formula  symmetry  case  method  remark  result
TiSe<sub>2</sub>  Pbcn, no. 60  -  DFT (PBEsol)  doubtful  density of states within about 0.4 eV of the Fermi level 0.414 states/eV per atom
Pt<sub>2</sub>SOTe<sub>2</sub>  Cm, no. 8  -  r²SCAN+rVV10  -  density of states within about 0.4 eV of the Fermi level 0.254 states/eV per atom; highest zone-centre vibration of the computed cell 324.9 cm⁻¹
Al<sub>3</sub>GaN<sub>2</sub>P<sub>2</sub>  Cmm2, no. 35  -  DFT (PBEsol)  -  density of states within about 0.4 eV of the Fermi level 0.147 states/eV per atom; shear modulus (Hill average) 61.43 GPa; Young's modulus (Hill average) 157.8 GPa; highest zone-centre vibration of the computed cell 553.8 cm⁻¹; Poisson's ratio (Hill average) 0.285; Vickers hardness (empirical estimate) 9.276 GPa
KHfTe2  R3m  -  mTASK  -  density of states within about 0.4 eV of the Fermi level 0.430 states/eV per atom
Nb<sub>2</sub>Ru  P4/mmm, no. 123  -  N12  -  density of states within about 0.4 eV of the Fermi level 1.012 states/eV per atom
NbSSe  P3m1  -  MS-B86bl  -  density of states within about 0.4 eV of the Fermi level 0.698 states/eV per atom
HfNbTa<sub>2</sub>Ge<sub>2</sub>  Cmcm, no. 63  at 10 GPa  r²SCAN+SOC  -  density of states within about 0.4 eV of the Fermi level 0.385 states/eV per atom
AgHgSc<sub>2</sub>Au<sub>4</sub>Si<sub>4</sub>  Imm2, no. 44  -  r²SCAN+SOC  -  density of states within about 0.4 eV of the Fermi level 0.342 states/eV per atom; energy of mixing from HgScAu2Si2 and AgScAu2Si2 in the P-6m2 structure 10.71 meV/atom
Ta<sub>4</sub>ZrVN<sub>6</sub>  P-6, no. 174  on the lattice of Ta4NbVN6  r²SCAN+SOC  -  density of states within about 0.4 eV of the Fermi level 0.158 states/eV per atom
Nb<sub>11</sub>Ru  Immm, no. 71  -  AM05  -  density of states within about 0.4 eV of the Fermi level 1.124 states/eV per atom
Mn<sub>2</sub>FeCo<sub>3</sub>Si<sub>6</sub>  C2/m, no. 12  -  optPBE-vdW  -  density of states within about 0.4 eV of the Fermi level 0.532 states/eV per atom; energy of mixing from MnCoSi2 and FeCoSi2 in the P4/mmm structure -3.452 meV/atom
GePb<sub>10</sub>C  P3m1, no. 156  -  rVV10  -  density of states within about 0.4 eV of the Fermi level 0.442 states/eV per atom
CoNi<sub>3</sub>Te<sub>8</sub>  R-3, no. 148  -  DFT (PBEsol)  -  density of states within about 0.4 eV of the Fermi level 0.576 states/eV per atom; shear modulus (Hill average) 49.88 GPa; Young's modulus (Hill average) 127.7 GPa; highest zone-centre vibration of the computed cell 216.2 cm⁻¹; energy of mixing from NiTe2 and CoTe2 in the Pa-3 structure -0.880 meV/atom; Poisson's ratio (Hill average) 0.281
HfZrAu<sub>4</sub>Cu<sub>2</sub>Zn<sub>4</sub>  C2/m, no. 12  -  HSEsol  -  density of states within about 0.4 eV of the Fermi level 0.408 states/eV per atom
Sn7Ge3PbSi  P3m1  at 1.5 GPa  r²SCAN+SOC  -  density of states within about 0.4 eV of the Fermi level 0.065 states/eV per atom
TaCo3Al2  P4/mmm  -  DFT (PBEsol)  -  density of states within about 0.4 eV of the Fermi level 0.577 states/eV per atom; highest zone-centre vibration of the computed cell 403.8 cm⁻¹